Li2SrV2O7 (I4/mmm); r²SCAN; E_form -2.62 eV per atom
Cs2O5Te2 (Imm2); r²SCAN; E_form -1.44 eV per atom
CGeN2 (R-3m); r2SCAN+D4; E_form 0.35 eV per atom
BCl3H4Li4 (Cc); r²SCAN; E_form -1.21 eV per atom
I4In3Tl (Pmm2); r2SCAN+rVV10; E_form -0.57 eV per atom
Sc4N3H (Pm-3m); r²SCAN; E_form -1.65 eV per atom
F6LaLiRb2 (Fm-3m); r²SCAN; E_form -3.52 eV per atom
Nd2O5Se2Ti2 (Cmmm); r²SCAN; E_form -3.06 eV per atom